* Ir(111), with a quarter layer of O in fcc hollows (2×2), surface Ir atom (bonded to 9 Ir, and to Cl of the adsorbate; 1.2 Å below the adsorbate-free surface's top heavy atom) beside intact adsorbed HCl, coverage 0.98 per nm²: RPBE ΔSCF on r²SCAN+rVV10 geometries (remark: at best metastable, as a reacted form is lower) Ir 4f7/2 binding energy (referenced to the Fermi level, calibrated to one measured line) 60.34 eV, ΔEB(Ir 4f7/2) relative to the substrate line -0.47 eV